Calculated properties

Compound & Symmetry & System & Functional & Strong-absorption onset (α = 10 μm⁻¹) [eV] & Reflectivity at 589 nm [%] & Real part of the complex refractive index at 589 nm & 589 nm extinction coefficient & Real part of the complex refractive index at 193 nm & 193 nm extinction coefficient \\
\hline
tetragonal In2MgS4 & I422 & P = 4 GPa & HSE06 hybrid DFT & 3.406 & 23.09 & 2.849 & 0.054 & 2.340 & 1.700 \\